Zr2Ru3NiSi2Ge (Amm2) by WC => density of states within about 0.2 eV of the Fermi level 0.641 states/eV per atom
NiAlAsSe (R3m), at the lattice parameters of ZnAlAsSe by LDA => density of states within about 0.2 eV of the Fermi level 0.943 states/eV per atom, mean Fermi velocity 3.439 10⁵ m/s, largest spin moment on one atom 0.000 μB
Co2NiPd3 (P3m1), at the lattice parameters of Co2NiCu3 by PBEsol => density of states within about 0.2 eV of the Fermi level 0.976 states/eV per atom, spin polarisation near the Fermi level -60.06 %, largest spin moment on one atom 1.793 μB, orbital moment of the most magnetic element 0.067 μB
Sn3C2 (I-4m2) by r²SCAN (remark: doubtful) => density of states within about 0.2 eV of the Fermi level 0.339 states/eV per atom
SnSbSe2 (P2_1/m) by OFR2 => density of states within about 0.2 eV of the Fermi level 0.171 states/eV per atom
ScNbNi4Al2 (P-6m2) by TM => density of states within about 0.2 eV of the Fermi level 0.773 states/eV per atom
W2N3Br3 (Pm) by rVV10 => density of states within about 0.2 eV of the Fermi level 0.389 states/eV per atom
hexagonal nickel nitride, +3% equibiaxial strain in (10-10) by vdW-DF2 => density of states within about 0.2 eV of the Fermi level 0.620 states/eV per atom